{"formula": "interfacial Co in the Cu(111)/bcc-Ta(110) coincidence-lattice supercell", "case": "area per solute 0.78 nm², surface cell ratio 14:10, relative rotation 10.2°, residual Ta strain 3.1% / -2.7%", "xc": "DFT-r2SCAN", "remark": "this method missed its lab check; an idealized interface, with no sites tried inside the Ta; the conductor would break within itself first", "change in ideal work of separation per segregant atom, Rice-Wang thermodynamic model, segregant on the Ta fracture surface (negative if embrittling) [eV]": 0.01, "change in ideal work of separation per area, solute remaining on the Ta surface [J/m^2]": 0.00}
{"formula": "Sn at the Rh Σ11 (113) symmetric tilt GB with [1-10] tilt axis (fcc)", "case": "1 solute atom per 0.84 nm²", "xc": "DFT-r2SCAN", "remark": "only its sign was checked against measurements", "Rice-Wang strengthening energy per solute atom (positive = strengthening, negative = embrittling), solute in its most stable site on either fracture surface [eV]": -1.33, "change in work of separation per unit area (solute at its most stable site on either fracture surface) [J/m^2]": -0.25}
{"formula": "Al at the coherent interface of Cu(111) with two sheets of h-BN", "case": "one solute atom per 0.66 nm², matched at 1:1 surface cells, rotated by 0°, BN strained by 0.7% and 0.7%", "xc": "rev-vdW-DF2", "remark": "the same calculation in r2SCAN missed its lab check; an idealized interface, with no sites tried inside the BN; includes a transfer of charge that parted faces wouldn't have", "Rice-Wang strengthening energy per solute atom (positive = strengthening, negative = embrittling), solute remaining on the BN surface [eV]": 3.71}
{"formula": "Ag at the Cu Σ11 (332) symmetric tilt GB with [1-10] tilt axis (fcc)", "case": "1 solute atom per 1.20 nm²", "xc": "RPBE", "remark": "only its sign in r2SCAN was checked against measurements", "Rice-Wang ΔW_sep per solute, no solute migration to a better surface site after cleavage (< 0 embrittling) [eV]": -0.12}
{"formula": "nitrogen solute at the Σ3[1-10](112) symmetrical tilt grain boundary in body-centered cubic molybdenum", "case": "1 solute atom per 0.73 nm²", "xc": "DFT-PBEsol", "remark": "only its sign in r2SCAN was checked against measurements", "Rice-Wang ΔW_sep per solute, no solute migration to a better surface site after cleavage (< 0 embrittling) [eV]": -0.43}
{"formula": "interstitial F at the metastable form of the coincidence interface of tetragonal MoSi2(110) with O-terminated α-quartz SiO2(0001)", "case": "one impurity atom per 1.59 nm², near-coincidence match of 9:7 surface cells, in-plane rotation 19°, misfit accommodated by straining SiO2 4.4% and 4%", "xc": "DFT-r2SCAN", "remark": "this method missed its lab check; an idealized interface, with no sites tried inside the SiO2; the partner has distorted; the clean interface may be only metastable; the host has moments that may be an artifact; the conductor would break within itself first; the fracture surfaces are metastable; the bare oxygen-rich face may have a lower form", "Rice-Wang strengthening energy per solute atom (positive = strengthening, negative = embrittling), solute remaining on the MoSi2 surface [eV]": 0.23, "solute-induced change in the work of separation per unit area, with the solute left on the MoSi2 fracture surface [J/m^2]": 0.02}
{"formula": "interstitial F at the coincidence interface of Si-terminated CoSi2(111) with Si-terminated 3C-SiC(111)", "case": "one solute atom per 1.10 nm², matched at 9:13 surface cells, rotated by 13.9°, SiC strained by 1.5% and 1.5%", "xc": "DFT-PBEsol", "remark": "the same calculation in r2SCAN missed its lab check; an idealized interface, with no sites tried inside the SiC", "Rice-Wang strengthening energy per solute atom (positive = strengthening, negative = embrittling), solute remaining on the CoSi2 surface [eV]": -1.50}
{"formula": "Co at the coincidence interface of Cu(001) with TiN(001)", "case": "one solute atom per 0.83 nm², matched at 13:9 surface cells, rotated by 33.7°, TiN strained by 1.5% and 1.5%", "xc": "DFT-PBEsol", "remark": "the same calculation in r2SCAN missed its lab check; an idealized interface, with no sites tried inside the TiN", "Rice-Wang strengthening energy per solute atom (positive = strengthening, negative = embrittling), solute remaining on the TiN surface [eV]": 2.83}
{"formula": "P at the coincidence interface of Ir(111) with Ta-terminated WC-type TaN(0001)", "case": "one solute atom per 1.02 nm², matched at 16:13 surface cells, rotated by 13.9°, TaN strained by 2.7% and 2.7%", "xc": "DFT-r2SCAN", "remark": "this method missed its lab check; an idealized interface, with no sites tried inside the TaN; the host has moments that may be an artifact; the conductor would break within itself first", "change in ideal work of separation per segregant atom, Rice-Wang thermodynamic model, segregant on the Ir fracture surface (negative if embrittling) [eV]": -2.34, "change in ideal work of separation per area, solute remaining on the Ir surface [J/m^2]": -0.37}
{"formula": "Cl substituting for Ru at the coincidence interface of RuAl(110) with Ti(0001)", "case": "one solute atom per 1.26 nm², matched at 10:18 surface cells, rotated by 5.3°, Ti strained by -2.2% and -4.2%", "xc": "DFT-r2SCAN", "remark": "this method missed its lab check; an idealized interface, with no sites tried inside the Ti; a lower structure may exist; a lower, rearranged form isn't counted; the conductor would break within itself first", "Rice-Wang strengthening energy per solute atom (positive = strengthening, negative = embrittling), solute remaining on the RuAl surface [eV]": -3.41, "solute-induced change in the work of separation per unit area, with the solute left on the RuAl fracture surface [J/m^2]": -0.43}
{"formula": "Cu(111)/Si-terminated 3C-SiC(111) coincidence interface containing P", "case": "one impurity atom per 0.72 nm², near-coincidence match of 13:9 surface cells, in-plane rotation 13.9°, misfit accommodated by straining SiC -1.4% and -1.4%", "xc": "DFT-PBEsol", "remark": "the same calculation in r2SCAN missed its lab check; an idealized interface, with no sites tried inside the SiC; the conductor would break within itself first", "change in ideal work of separation per segregant atom, Rice-Wang thermodynamic model, segregant on the Cu fracture surface (negative if embrittling) [eV]": -0.10}
{"formula": "Al at the coincidence interface of Mo(110) with TiN(001)", "case": "one solute atom per 0.84 nm², matched at 12:10 surface cells, rotated by 26.2°, TiN strained by -1.9% and -4.1%", "xc": "RPBE", "remark": "the same calculation in r2SCAN missed its lab check; an idealized interface, with no sites tried inside the TiN; the fracture surfaces are metastable", "change in ideal work of separation per segregant atom, Rice-Wang thermodynamic model, segregant on the Mo fracture surface (negative if embrittling) [eV]": -0.90}
{"formula": "F at the fcc Ir Σ5 (210)[001] symmetric tilt GB", "case": "1 solute atom per 0.83 nm²", "xc": "RPBE", "remark": "only its sign in r2SCAN was checked against measurements; a lower, rearranged form isn't counted; the fracture surfaces are metastable", "Rice-Wang strengthening energy per solute atom (positive = strengthening, negative = embrittling), solute in its most stable site on either fracture surface [eV]": -3.34}
{"formula": "S substituting for Ti at the coincidence interface of C54 TiSi2(001) with Ta-terminated WC-type TaN(0001)", "case": "one solute atom per 1.38 nm², matched at 7:19 surface cells, rotated by 4.2°, TaN strained by -1.2% and -1.8%, with a the shortest axis and c the longest", "xc": "RPBE", "remark": "the same calculation in r2SCAN missed its lab check; an idealized interface, with no sites tried inside the TaN; the conductor would break within itself first", "Rice-Wang strengthening energy per solute atom (positive = strengthening, negative = embrittling), solute remaining on the TaN surface [eV]": -3.74}
{"formula": "Si-terminated CoSi2(111)/Ti(0001) coincidence interface containing interstitial F", "case": "area per solute 0.86 nm², surface cell ratio 7:12, relative rotation 10.9°, residual Ti strain -2.2% / -2.2%", "xc": "DFT-PBEsol", "remark": "the same calculation in r2SCAN missed its lab check; an idealized interface, with no sites tried inside the Ti; the partner has distorted; the fracture surfaces are metastable; the interface was relaxed in a higher electronic state; the conductor would break within itself first", "change in ideal work of separation per segregant atom, Rice-Wang thermodynamic model, segregant on the Ti fracture surface (negative if embrittling) [eV]": -1.80}
{"formula": "interfacial H in the Ru(0001)/bcc-Ta(110) coincidence-lattice supercell", "case": "area per solute 0.76 nm², surface cell ratio 6:5, relative rotation 19.5°, residual Ta strain 0.2% / -1.8%", "xc": "DFT-PBEsol", "remark": "the same calculation in r2SCAN missed its lab check; an idealized interface, with no sites tried inside the Ta; the conductor would break within itself first", "change in ideal work of separation per segregant atom, Rice-Wang thermodynamic model, segregant on the Ta fracture surface (negative if embrittling) [eV]": -0.68}
{"formula": "O interstitial at the Σ5 (310)[001] symmetric tilt grain boundary in CsCl-type RuAl", "case": "1 solute atom per 0.84 nm²", "xc": "RPBE", "remark": "not checked against measurements", "Rice-Wang ΔW_sep per solute, no solute migration to a better surface site after cleavage (< 0 embrittling) [eV]": -0.66}
{"formula": "Cl substituting for Al at the Σ5 (310)[001] symmetric tilt grain boundary in CsCl-type IrAl", "case": "one solute atom per 0.85 nm²", "xc": "DFT-PBEsol", "remark": "not checked against measurements", "Rice-Wang ΔW_sep per solute, no solute migration to a better surface site after cleavage (< 0 embrittling) [eV]": -2.50}
{"formula": "B at the coincidence interface of Ir(111) with bcc Ta(110)", "case": "one solute atom per 0.77 nm², matched at 6:5 surface cells, rotated by 19.5°, Ta strained by 0.8% and -1.3%", "xc": "DFT-r2SCAN", "remark": "this method missed its lab check; an idealized interface, with no sites tried inside the Ta; the conductor would break within itself first", "change in ideal work of separation per segregant atom, Rice-Wang thermodynamic model, segregant on the Ir fracture surface (negative if embrittling) [eV]": -0.73, "change in ideal work of separation per area, solute remaining on the Ir surface [J/m^2]": -0.15}
{"formula": "interstitial hydrogen at the (113) twin boundary in C54 TiSi2", "case": "A = 0.72 nm² per solute, unit cell set with c > b > a", "xc": "DFT-PBEsol", "remark": "not checked against measurements; the fracture surfaces are metastable", "Rice-Wang ΔW_sep per solute, no solute migration to a better surface site after cleavage (< 0 embrittling) [eV]": -0.38}
{"formula": "interstitial B atom at the 3C-SiC(111)/tetragonal MoSi2(110) coincidence interface with Si termination on the SiC side", "case": "one impurity atom per 0.71 nm², near-coincidence match of 4:9 surface cells, in-plane rotation 0.1°, misfit accommodated by straining SiC -2% and -2.3%", "xc": "DFT-r2SCAN", "remark": "this method missed its lab check; an idealized interface, with no sites tried inside the SiC; a lower, rearranged form isn't counted", "Rice-Wang strengthening energy per solute atom (positive = strengthening, negative = embrittling), solute remaining on the MoSi2 surface [eV]": 0.19, "solute-induced change in the work of separation per unit area, with the solute left on the MoSi2 fracture surface [J/m^2]": 0.04}
{"formula": "H at the Σ13 (31-40)[0001] symmetric tilt grain boundary in hcp Ru", "case": "one solute atom per 0.83 nm²", "xc": "DFT-PBEsol", "remark": "only its sign in r2SCAN was checked against measurements", "Rice-Wang strengthening energy per solute atom (positive = strengthening, negative = embrittling), solute in its most stable site on either fracture surface [eV]": -0.69}
{"formula": "interstitial H at the coincidence interface of Al3Sc(111) with two sheets of graphene", "case": "one solute per 0.87 nm² of interface, 3:16 surface-cell match, rotation angle 30°, graphene under 1.8% and 1.8% in-plane strain", "xc": "RPBE+D4", "remark": "the same calculation in r2SCAN missed its lab check; an idealized interface, with no sites tried inside the graphene", "Rice-Wang strengthening energy per solute atom (positive = strengthening, negative = embrittling), solute remaining on the Al3Sc surface [eV]": 0.00}
{"formula": "Ti substituting for Sc at the Σ3 (112)[1-10] symmetric tilt grain boundary in L12 Al3Sc", "case": "one solute atom per 1.64 nm²", "xc": "DFT-PBEsol", "remark": "not checked against measurements; the cut leaves faces that lie above the crystal's plain ones", "Rice-Wang strengthening energy per solute atom (positive = strengthening, negative = embrittling), solute in its most stable site on either fracture surface [eV]": 0.10}
{"formula": "interstitial C at the coincidence interface of tetragonal MoSi2(110) with Ti(0001)", "case": "area per solute 0.71 nm², surface cell ratio 4:9, relative rotation 0.1°, residual Ti strain 2.8% / 2.5%", "xc": "DFT-r2SCAN", "remark": "this method missed its lab check; an idealized interface, with no sites tried inside the Ti; the conductor would break within itself first", "Rice-Wang strengthening energy per solute atom (positive = strengthening, negative = embrittling), solute remaining on the MoSi2 surface [eV]": 1.09, "solute-induced change in the work of separation per unit area, with the solute left on the MoSi2 fracture surface [J/m^2]": 0.25}
{"formula": "As on the Si site at the coincidence interface between tetragonal WSi2(110) and Ti-terminated TiN(111)", "case": "one impurity atom per 0.71 nm², near-coincidence match of 4:9 surface cells, in-plane rotation 0.2°, misfit accommodated by straining TiN 1.2% and 0.4%", "xc": "DFT-r2SCAN", "remark": "this method missed its lab check; an idealized interface, with no sites tried inside the TiN; the conductor would break within itself first", "Rice-Wang strengthening energy per solute atom (positive = strengthening, negative = embrittling), solute remaining on the WSi2 surface [eV]": -0.66, "solute-induced change in the work of separation per unit area, with the solute left on the WSi2 fracture surface [J/m^2]": -0.15}
{"formula": "P substituting for W at the coincidence interface of tetragonal WSi2(110) with Si-terminated 3C-SiC(111)", "case": "one impurity atom per 0.71 nm², near-coincidence match of 4:9 surface cells, in-plane rotation 0.2°, misfit accommodated by straining SiC -1.7% and -2.5%", "xc": "DFT-r2SCAN", "remark": "this method missed its lab check; an idealized interface, with no sites tried inside the SiC; includes a transfer of charge that parted faces wouldn't have", "Rice-Wang strengthening energy per solute atom (positive = strengthening, negative = embrittling), solute remaining on the SiC surface [eV]": -3.37, "solute-induced change in the work of separation per unit area, with the solute left on the SiC fracture surface [J/m^2]": -0.76}
{"formula": "RhAl (CsCl prototype), Σ3 (112)[1-10] symmetric tilt grain boundary, Cl on Al site", "case": "1 solute atom per 0.87 nm²", "xc": "DFT-r2SCAN", "remark": "not checked against measurements", "Rice-Wang strengthening energy per solute atom (positive = strengthening, negative = embrittling), solute in its most stable site on either fracture surface [eV]": -4.04, "change in work of separation per unit area (solute at its most stable site on either fracture surface) [J/m^2]": -0.74, "surface segregation energy from a substitutional site in bulk RhAl, solute at its most stable site on either fracture surface (negative if bound) [eV]": -5.09}
{"formula": "fcc Ag Σ9 (221)[1-10] symmetrical tilt grain boundary with Te impurity", "case": "1 solute atom per 0.76 nm²", "xc": "DFT-PBEsol", "remark": "only its sign in r2SCAN was checked against measurements", "Rice-Wang ΔW_sep per solute, no solute migration to a better surface site after cleavage (< 0 embrittling) [eV]": -1.21}
{"formula": "Pd at the Cu(111)/α-quartz SiO2(0001) coincidence interface with O-terminated SiO2", "case": "one impurity atom per 0.66 nm², near-coincidence match of 4:1 surface cells, in-plane rotation 0°, misfit accommodated by straining SiO2 2.8% and 2.8%", "xc": "DFT-r2SCAN", "remark": "this method missed its lab check; an idealized interface, with no sites tried inside the SiO2; the fracture surfaces are metastable; the conductor would break within itself first; the bare oxygen-rich face may have a lower form", "change in ideal work of separation per segregant atom, Rice-Wang thermodynamic model, segregant on the Cu fracture surface (negative if embrittling) [eV]": -0.23, "change in ideal work of separation per area, solute remaining on the Cu surface [J/m^2]": -0.06}
{"formula": "As_Si substitutional defect at the (103) symmetric [010]-tilt grain boundary in C11b MoSi2", "case": "1 solute atom per 0.99 nm²", "xc": "RPBE", "remark": "not checked against measurements", "Rice-Wang strengthening energy per solute atom (positive = strengthening, negative = embrittling), solute in its most stable site on either fracture surface [eV]": -1.29}
{"formula": "Ta at the coincidence interface of Ru(0001) with Ti-terminated TiN(111)", "case": "one solute atom per 1.01 nm², matched at 16:13 surface cells, rotated by 13.9°, TiN strained by 0.3% and 0.3%", "xc": "RPBE", "remark": "the same calculation in r2SCAN missed its lab check; an idealized interface, with no sites tried inside the TiN; the conductor would break within itself first", "Rice-Wang strengthening energy per solute atom (positive = strengthening, negative = embrittling), solute remaining on the TiN surface [eV]": 2.90}